monoclinic zirconia [No. 14], Ba-for-Zr substitution (BaZr), M_tot = 1 μ_B at q = +1, M_tot = 0 μ_B at q = 0 by HSE06 (remark: the same atoms are lower as another defect) => mass-weighted displacement ΔQ between the charge states (+1/0) 2.60 amu^½ Å, largest displacement of an atom between the charge states (+1/0) 0.34 Å
alpha-Al2O3 [R-3c], Si on Al's site, net spin 0 μB at charge +1 and 1 μB at charge 0 by HSE06 (remark: one charge is never the lowest (negative U)) => mass-weighted displacement ΔQ between the charge states (+1/0) 2.98 amu^½ Å, largest displacement of an atom between the charge states (+1/0) 0.33 Å
low quartz (silica), F–H complex (F_{O}–H_{i}), M_tot = 1 μ_B at q = -1, M_tot = 0 μ_B at q = -2 by HISS (remark: it has rearranged away from the named sites; one charge is never the lowest (negative U); the pair isn't bound at some charges) => mass-weighted displacement ΔQ between the charge states (-1/-2) 3.87 amu^½ Å, largest displacement of an atom between the charge states (-1/-2) 0.69 Å
zinc blende ZnS [No. 216], Zn vacancy (VZn), M_tot = 1 μ_B at q = -1, M_tot = 0 μ_B at q = -2 by HSE06 (remark: one charge is never the lowest (negative U)) => mass-weighted displacement ΔQ between the charge states (-1/-2) 2.90 amu^½ Å, largest displacement of an atom between the charge states (-1/-2) 0.19 Å